Simulation summary

- a single Ru adatom on W(110) with Ni in a quarter of its top layer: r2SCAN+rVV10 (remark: the added element's arrangement is assumed) d_min(adatom–W) at the lowest-energy adsorption site 2.39 Å, Δz from the clean surface's topmost atom, at the most stable binding site 1.80 Å, QTAIM (Bader) charge at the minimum-energy site -0.63 e, absolute Hirshfeld spin moment of the adatom at its most stable site 0.00 Bohr magnetons